DFT results

With r2SCAN on r2SCAN+rVV10 geometries, we obtain for a Ni atom (in C5H5Ni; bonded to 5 C, and to O of the surface) of the adsorbed product of the step O-H* + NiCp2 → O-Ni(C5H5)* + CpH on α-cristobalite SiO<sub>2</sub>(101) surface with 4.9 single silanol groups per nm² (coverage 0.61 per nm²) (remark: the product may have lower forms) a Bader atomic charge q(Ni) in the electronic ground state of 0.89 e and a site-resolved Ni spin moment in the electronic ground state of 1.34 Bohr magnetons.